DFT results

| crystal | symmetry | case | method | remark | Ea(Si, ∥ c, 300 °C) for net transport, non-tracer [eV] | base-10 logarithm of the net-transport diffusion coefficient of silicon along [001], as distinct from its tracer value, in cm²/s at 100 °C | base-10 logarithm of the net-transport diffusion coefficient of silicon along [001], as distinct from its tracer value, in cm²/s at 300 °C | base-10 logarithm of the net-transport diffusion coefficient of silicon along [001], as distinct from its tracer value, in cm²/s at 400 °C | frequency factor D0 for net transport of silicon along c, as distinct from tracer diffusion [cm²/s] | activation volume ΔV* of the net-transport diffusion coefficient of Si along c (not the tracer coefficient) [atomic volumes] |
|---|---|---|---|---|---|---|---|---|---|---|
| Zr2Si | No. 140 | 0.2 at.% excess Zr | r²SCAN + transition-state theory with r²SCAN vibrations | this method missed its lab check on diffusion in compounds; a lower path may exist | 1.95 | -29.3 | -20.0 | -17.5 | 0.001 | 0.49 |